Within optB86b-vdW, a heterostructure of monolayer PtSe2 on polar monolayer CuBiP2Se6 (PtSe2 on the polar layer's Cu-free face, √3×√3 on 1×1 cells twisted by 30°, polar layer strained to fit with its dipole pointing away from the interface) (remark: not checked against measurements) is found to have a conduction band offset (PtSe2's edge minus the polar layer's) of 0.098 eV and a conduction band edge of PtSe2 relative to the vacuum below the polar layer of -4.114 eV.